First-principles data

Formula & Space group & System & lab value & Theory & Result \\
\hline
rutile HfO2 & - & (0 0 1) facet, film thickness 4.8 Å & - & revPBE & surface energy 2.12 J/m2 \\
monoclinic ordered Hg0.5Zn0.5S & Cm & - & - & PBEsol & bulk modulus 70 GPa \\
bcc In & - & (0 0 1) facet, film thickness 13.3 Å & In (I4/mmm): mean surface energy = 0.674 J/m² (high temperature, near melting point) & PBE & surface energy 0.40 J/m2 \\
Ti2WMoAl12 & I4/mmm & neutral Al vacancy (next to 8 Al and 4 Ti), 32-atom cell & - & PBEsol & density of states within about 0.4 eV of the Fermi level 0.396 states/eV per atom \\